First-principles data

[HISS + transition-state theory with r2SCAN prefactors] an O vacancy in amorphous In-Zn oxide (In:Zn = 1:3) (remark: a learned potential made the glass; not checked against measurements): standard deviation across samples of the Arrhenius activation energy of defect diffusion, charge state +2, 100 to 400 °C = 0.23 eV